Calculated properties

r²SCAN run on MnAu6Ag2 (C2/m, no. 12), (100) surface plane, 8.6 Å thick finished: mean distance to the nearest neighbour = 2.801 Å, distance between the film's outermost nuclei = 7.138 Å, shortest distance between two atoms = 2.745 Å
GGA-PBEsol run on BaZnSe2 (P4_2/m, no. 84) finished: energy of formation = -1.3 eV/atom
r²SCAN run on Ni6In2BiSb (P-6m2, no. 187), neutral C_i center, simulation box of 30 atoms finished: largest shift of a host atom = 1.970 Å
DFT-LDA run on In2Ga2S3Se, sheet (remark: doubtful) finished: electron affinity = 4.7 eV
r²SCAN run on CsTeSe3 (P2_1/c, no. 14), (001) surface plane, 19.6 Å thick finished: computed band gap = 0.9 eV
GGA-PBEsol run on FePt8, (100) film, parent-cubic {110} orientation, thickness of about 8 Å, with replacement of the outermost platinum by copper finished: mean distance to the nearest neighbour = 2.546 Å, height between the outermost atoms = 6.453 Å, distance from a replaced site to the nearest atom of the rest of the film = 2.494 Å
HLE17 run on Ba2UMnO6 (Fm-3m, no. 225) (remark: doubtful) finished: largest spin moment on one atom = 4.153 μB
HSE run on La5PSb4 (I4/mmm), (100) surface, 9.0 Å film finished: computed band gap = 0.2 eV